Computed values

When tetragonal ZnAu2Al (space group P4/mmm) is calculated with PET-OMat-S (machine-learned potential) (remark: doubtful: it relaxed to a cell whose proportions differ from the given one's by over 8%), the lowest zone-center optical phonon frequency (negative if imaginary) is 40.80 cm-1.

When rock-salt ScSe (space group Fm-3m) (+1.5% biaxial strain in the (110) plane, other dimensions held) is calculated with PBEsol, the lowest zone-center optical phonon frequency (negative if imaginary) is 222.9 cm-1.

When rhombohedral Pb2SnNbO6 (space group R3m) is calculated with SevenNet-l3i5 (machine-learned potential), the lowest zone-center optical phonon frequency (negative if imaginary) is -77.88 cm-1.

We ran MACE-MPA-0 (machine-learned potential) on L21 MnPd2In (-1.5% biaxial strain in the (001) plane) and found that its lowest zone-center optical phonon frequency (negative if imaginary) is 108.2 cm-1.

We ran PET-MAD-S 1.6 (machine-learned potential) on monoclinic ordered Ta5Mo0.5W0.5 (space group C2/m) (-0.75% biaxial strain in the (001) plane) and found that its lowest zone-center optical phonon frequency (negative if imaginary) is 71.30 cm-1.

We ran HSE06 on rhombohedral Au3AgZn4 (space group R-3m) (at 20 GPa) and found that its lowest zone-center optical phonon frequency (negative if imaginary) is 64.51 cm-1.

When tetragonal Mo2RuAl (space group P4mm) is calculated with PET-OMAD-S (machine-learned potential), the lowest zone-center optical phonon frequency (negative if imaginary) is 97.02 cm-1.

We ran PET-OMAD-S (machine-learned potential) on tetragonal Ca3ZnN2O (space group P4/mmm) and found that its lowest zone-center optical phonon frequency (negative if imaginary) is 132.6 cm-1, its average κ_L at 300 K is 6.802 W/m·K, its lattice thermal conductivity κ_⊥ (normal to c) at 300 K is 6.826 W/m·K, its lattice thermal conductivity in the c direction at 300 K is 6.753 W/m·K and its orientation-averaged phonon thermal conductivity at 300 K for isotopically pure material is 6.973 W/m·K.

When hexagonal Ti3ZnN2 (space group P63/mmc) is calculated with PBEsol, the lowest zone-center optical phonon frequency (negative if imaginary) is 65.88 cm-1, the phonon-limited basal-plane resistivity at 300 K is 40.52 uOhm cm, the phonon-limited resistivity along the c axis at 300 K is 45.40 uOhm cm, the λ is 0.358 and the conduction-electron mean free path at 300 K is 6.724 nm.

When monoclinic AlGaSb2O8 (space group P2) (+1% biaxial strain in the (001) plane) is calculated with PBEsol, the lowest zone-center optical phonon frequency (negative if imaginary) is 165.4 cm-1, the mean clamped-ion dielectric constant is 4.497 and the n_∞ (orientational average) is 2.120.

When monoclinic RhTeS2 (space group C2/m) (+2.4% biaxial strain in the (001) plane, other dimensions held) is calculated with HISS, the lowest zone-center optical phonon frequency (negative if imaginary) is -61.33 cm-1.

When trigonal LaYCu2O4 (space group P-3m1) is calculated with r2SCAN+D3(BJ), the lowest zone-center optical phonon frequency (negative if imaginary) is 31.70 cm-1, the mean clamped-ion dielectric constant is 4.645, the n_∞ (orientational average) is 2.155 and the birefringence (n_e − n_o) is -0.142.

We ran PBEsol on V2Rh3 (space group Immm) (at 16 GPa) and found that its lowest zone-center optical phonon frequency (negative if imaginary) is 103.4 cm-1.

We ran HSE06 on tetragonal perovskite KNbO3 (-4.5% uniaxial strain along [001]) and found that its lowest zone-center optical phonon frequency (negative if imaginary) is -249.7 cm-1.

When hexagonal MoP (-1.5% biaxial strain in the (11-20) plane) is calculated with PBEsol, the lowest zone-center optical phonon frequency (negative if imaginary) is 422.8 cm-1.

When Cu4Zn2SiGeS8 (space group Pm) is calculated with PBEsol, the lowest zone-center optical phonon frequency (negative if imaginary) is 62.04 cm-1.

When tetragonal Ta4CuGa (space group I422) is calculated with r2SCAN, the lowest zone-center optical phonon frequency (negative if imaginary) is 81.63 cm-1.

When tetragonal Mn4CP (space group I422) (on the lattice of Mn4BC) is calculated with SevenNet-l3i5 (machine-learned potential), the lowest zone-center optical phonon frequency (negative if imaginary) is -157.3 cm-1.

When HgZn5Se6 (space group C222) is calculated with r2SCAN, the lowest zone-center optical phonon frequency (negative if imaginary) is 37.53 cm-1.

We ran HSE06 on V6NiPt (space group Pm-3) and found that its lowest zone-center optical phonon frequency (negative if imaginary) is 104.6 cm-1.

When tetragonal ordered AlSb0.5As0.5 (space group P4/mmm) (+1.2% uniaxial strain along [110]) is calculated with HSE06, the lowest zone-center optical phonon frequency (negative if imaginary) is -92.84 cm-1.

When monoclinic AsSe2 (space group C2/m) is calculated with LDA, the lowest zone-center optical phonon frequency (negative if imaginary) is 49.76 cm-1.

When arsenopyrite-type IrN2 (+1.5% uniaxial strain along [100]) is calculated with HSE06, the lowest zone-center optical phonon frequency (negative if imaginary) is 181.2 cm-1.

We ran PET-OMat-S (machine-learned potential) on rhombohedral CsSbBr6 (space group R-3) and found that its lowest zone-center optical phonon frequency (negative if imaginary) is 11.72 cm-1.

We ran PBEsol on BiNbO4 (space group Cmc21) (+2.25% uniaxial strain along [010]) and found that its lowest zone-center optical phonon frequency (negative if imaginary) is -68.44 cm-1, its mean clamped-ion dielectric constant is 6.520 and its n_∞ (orientational average) is 2.554.

We ran PBEsol on rhombohedral Cs4BeP2 (space group R-3m) and found that its lowest zone-center optical phonon frequency (negative if imaginary) is 37.42 cm-1, its mean clamped-ion dielectric constant is 5.154 and its n_∞ (orientational average) is 2.270.

We ran PBEsol on RbScC2O6 (space group R-3) and found that its lowest zone-center optical phonon frequency (negative if imaginary) is 82.93 cm-1, its mean clamped-ion dielectric constant is 2.939, its n_∞ (orientational average) is 1.714 and its birefringence (n_e − n_o) is -0.277.

When rhombohedral GaAlAsSb (space group R3m) is calculated with PBEsol, the lowest zone-center optical phonon frequency (negative if imaginary) is 38.69 cm-1.

When tetragonal ScNi2Ge2 (space group I4/mmm) (on the lattice of ScNi2Si2) is calculated with SevenNet-0 (machine-learned potential), the lowest zone-center optical phonon frequency (negative if imaginary) is 78.92 cm-1.

When NaSrP (space group F-43m) is calculated with PET-OMAD-S (machine-learned potential), the lowest zone-center optical phonon frequency (negative if imaginary) is 158.6 cm-1.

When hexagonal ZrAuZn4 (space group P6/mmm) (-0.8% biaxial strain in the (11-20) plane) is calculated with PBEsol, the lowest zone-center optical phonon frequency (negative if imaginary) is 69.16 cm-1.

We ran PET-OMAD-S (machine-learned potential) on rhombohedral ordered Ge0.375Si0.625 (space group R3m) (+1.6% uniaxial strain along [0001]) and found that its lowest zone-center optical phonon frequency (negative if imaginary) is 55.86 cm-1.